HfZrO4 (HZO) (space group Cmmm, #65), S_O defect, on the 4j site with 2 Hf + 1 Zr neighbours at a mean 2.10 Å, in the growth that favours it most, with chemical potentials relative to the elements of -0.11 eV for S and -2.95 eV for O; r2SCAN with HSE06 band edges (remark: an unsure finite-size correction; the host itself is unstable; the chemical potentials are unsure; not checked against measurements); E_form at the VBM (q = +6): -9.07 eV
anatase titanium dioxide (space group I4_1/amd, #141), Co_i defect, in the growth that favours it most, with chemical potentials relative to the elements of 0 eV for Co; r2SCAN with HSE06 band edges (remark: a lower state may be missing; an unsure finite-size correction; not checked against measurements); E_form at the VBM (q = +5): -8.84 eV
inverse spinel zinc orthostannate (space group P4_122, #91), Br_O defect, on the 8d site with 3 Zn + 1 Sn neighbours at a mean 2.04 Å, in the growth that favours it most, with chemical potentials relative to the elements of -1.33 eV for Br and -2.81 eV for O; r2SCAN with HSE06 band edges (remark: not converged with the cell's size; not checked against measurements); E_form at the VBM (q = +1): -0.92 eV; formation energy with the Fermi level at midgap: 0.72 eV
α-quartz SiO2 (space group P3221), Cu on Si's site, in the growth that favours it most, with chemical potentials relative to the elements of -0.47 eV for Cu and -6.86 eV for Si; r2SCAN with HSE06 band edges (remark: an unsure finite-size correction; not checked against measurements); E_form at the VBM (q = -2): 11.76 eV; E_form at the VBM (q = -3): 19.87 eV
GaAl7N8 (space group Cm, #8), Ni_Al defect, an ordered alloy, on the 2a site with 4 N neighbours at a mean 1.90 Å, in the growth that favours it most, with chemical potentials relative to the elements of -0.66 eV for Ni and -2.23 eV for Al; r2SCAN with HSE06 band edges (remark: not checked against measurements); E_form at the VBM (q = +2): 2.66 eV; E_form at the VBM (q = +1): 2.73 eV; E_form at the VBM (q = 0): 3.41 eV; E_form at the VBM (q = -1): 5.96 eV; E_form at the VBM (q = -2): 10.68 eV; formation energy with the Fermi level at midgap: 3.34 eV
rhombohedral germanium telluride, Sn_Ge defect, in the growth that favours it most, with chemical potentials relative to the elements of -0.55 eV for Sn and 0 eV for Ge; r2SCAN+rVV10 with HSE06 band edges (remark: the defect may not keep this charge in a larger cell; not checked against measurements); E_form at the VBM (q = -1): 1.24 eV; E_form at the VBM (q = -2): 2.18 eV
cubic calcium fluoride, Ga_Ca defect, in the growth that favours it most, with chemical potentials relative to the elements of 0 eV for Ga and -4.95 eV for Ca; r2SCAN with HSE06 band edges (remark: an unsure finite-size correction; not checked against measurements); E_form at the VBM (q = -4): 35.21 eV; E_form at the VBM (q = -5): 45.26 eV
FeSi-type RuSi (space group P213), I on Si's site, in the growth that favours it most, with chemical potentials relative to the elements of -1.06 eV for I and -1.32 eV for Si; r2SCAN with HSE06 band edges (remark: an unsure finite-size correction; not checked against measurements); E_form at the VBM (q = +3): 4.68 eV; E_form at the VBM (q = +2): 5.03 eV; formation energy with the Fermi level at midgap: 5.77 eV